{"compound": "Zn₉Au₂Sc₃", "space_group": "Immm, orthorhombic", "method": "r²SCAN", "imaginary part of the interband dielectric function at 0.5 eV": 85, "imaginary part of the interband dielectric function at 0.75 eV": 54, "imaginary part of the interband dielectric function at 1 eV": 42, "imaginary part of the interband dielectric function at 1.25 eV": 39, "imaginary part of the interband dielectric function at 1.5 eV": 23, "imaginary part of the interband dielectric function at 2 eV": 12}
{"compound": "InMgCa₂", "space_group": "Cmcm, orthorhombic", "method": "r²SCAN", "imaginary part of the interband dielectric function at 3 eV": 4.7, "imaginary part of the interband dielectric function at 5 eV": 4.5}
{"compound": "Zr5Ru6Sb", "space_group": "Immm", "method": "r²SCAN", "imaginary part of the interband dielectric function at 0.5 eV": 39, "imaginary part of the interband dielectric function at 0.75 eV": 24, "imaginary part of the interband dielectric function at 1 eV": 24, "imaginary part of the interband dielectric function at 1.25 eV": 29, "imaginary part of the interband dielectric function at 1.5 eV": 31, "imaginary part of the interband dielectric function at 2 eV": 22}
{"compound": "Y2PdCu3Ge4", "space_group": "P-4m2", "method": "r²SCAN", "imaginary part of the interband dielectric function at 3 eV": 13, "imaginary part of the interband dielectric function at 5 eV": 8.6}
{"compound": "La₂SrGeN", "space_group": "P4/mmm, tetragonal", "method": "r2SCAN+rVV10", "imaginary part of the interband dielectric function at 3 eV": 12, "imaginary part of the interband dielectric function at 5 eV": 6.5}
{"compound": "Sr2MgZn2", "space_group": "P4/mbm", "method": "r²SCAN", "imaginary part of the interband dielectric function at 3 eV": 5.9, "imaginary part of the interband dielectric function at 5 eV": 1.9}
{"compound": "Zn₃Cu₂Pd", "space_group": "P4/mmm, tetragonal", "method": "r²SCAN", "imaginary part of the interband dielectric function at 3 eV": 6.5, "imaginary part of the interband dielectric function at 5 eV": 5.9}
{"compound": "Hf5Ni2Pt", "space_group": "Ibam", "method": "r²SCAN", "imaginary part of the interband dielectric function at 3 eV": 13, "imaginary part of the interband dielectric function at 5 eV": 9.7}
{"compound": "BiSnMg₂", "space_group": "P1, triclinic", "method": "r2SCAN+rVV10", "imaginary part of the interband dielectric function at 0.5 eV": 1.1, "imaginary part of the interband dielectric function at 0.75 eV": 4.3, "imaginary part of the interband dielectric function at 1 eV": 11, "imaginary part of the interband dielectric function at 1.25 eV": 28, "imaginary part of the interband dielectric function at 1.5 eV": 28, "imaginary part of the interband dielectric function at 2 eV": 20}
{"compound": "Sc₈C₃ON₃", "space_group": "R3̄m, rhombohedral", "method": "r²SCAN", "imaginary part of the interband dielectric function at 0.5 eV": 12, "imaginary part of the interband dielectric function at 0.75 eV": 18, "imaginary part of the interband dielectric function at 1 eV": 14, "imaginary part of the interband dielectric function at 1.25 eV": 14, "imaginary part of the interband dielectric function at 1.5 eV": 9.9, "imaginary part of the interband dielectric function at 2 eV": 7.0}
{"compound": "Au₃AgAc₂", "space_group": "Pmm2, orthorhombic", "method": "r²SCAN", "imaginary part of the interband dielectric function at 3 eV": 3.1, "imaginary part of the interband dielectric function at 5 eV": 6.9}
{"compound": "La2Au3ZnGe4", "space_group": "P-4m2", "method": "r²SCAN", "imaginary part of the interband dielectric function at 0.5 eV": 78, "imaginary part of the interband dielectric function at 0.75 eV": 44, "imaginary part of the interband dielectric function at 1 eV": 25, "imaginary part of the interband dielectric function at 1.25 eV": 21, "imaginary part of the interband dielectric function at 1.5 eV": 20, "imaginary part of the interband dielectric function at 2 eV": 23}
{"compound": "ordered Sr₀.₅Ca₀.₅Mg₂", "space_group": "F4̄3m, cubic", "method": "r²SCAN", "imaginary part of the interband dielectric function at 3 eV": 6.9, "imaginary part of the interband dielectric function at 5 eV": 2.0}
{"compound": "GaAgCaSr", "space_group": "F4̄3m, cubic", "method": "r²SCAN", "imaginary part of the interband dielectric function at 0.5 eV": 80, "imaginary part of the interband dielectric function at 0.75 eV": 22, "imaginary part of the interband dielectric function at 1 eV": 12, "imaginary part of the interband dielectric function at 1.25 eV": 7.2, "imaginary part of the interband dielectric function at 1.5 eV": 6.4, "imaginary part of the interband dielectric function at 2 eV": 9.2}
{"compound": "In₄Sr₅", "space_group": "C2/m, monoclinic", "method": "r²SCAN", "imaginary part of the interband dielectric function at 3 eV": 6.0, "imaginary part of the interband dielectric function at 5 eV": 4.4}
{"compound": "MgBaGe₂", "space_group": "Pnma, orthorhombic", "method": "r²SCAN", "imaginary part of the interband dielectric function at 3 eV": 20, "imaginary part of the interband dielectric function at 5 eV": 6.6}